First-principles data

ReNaCl6 (R-3, no. 148) / r²SCAN / spin polarization ratio near the Fermi energy 100 % / maximum atom-resolved spin moment 1.407 μB
PdV (Pm-3m) / HSEsol (remark: doubtful) / spin polarization ratio near the Fermi energy 42.87 %
FeSi (iron monosilicide) (P6/mmm, no. 191) / LDA (remark: doubtful) / spin polarization ratio near the Fermi energy -62.96 %
MnCuZn6 (P4/mmm), +2% biaxial strain in the (001) plane / WC (remark: doubtful) / spin polarization ratio near the Fermi energy -27.37 %
NiPdAg3 (P2/m, no. 10) / HSE12 (remark: doubtful) / spin polarization ratio near the Fermi energy -13.06 %
NiMo (P4/mmm, no. 123), in the MoIr lattice / r²SCAN / spin polarization ratio near the Fermi energy 27.89 % / maximum atom-resolved spin moment 0.614 μB
CrInO2 (R-3m, no. 166), +1.5% equibiaxial strain in (11-20) / optB88-vdW (remark: doubtful) / spin polarization ratio near the Fermi energy 66.48 %
Mn2Ge2STe3 (R3m, no. 160) / GGA-PBEsol (remark: not the ground state) / spin polarization ratio near the Fermi energy -14.62 % / maximum atom-resolved spin moment 4.258 μB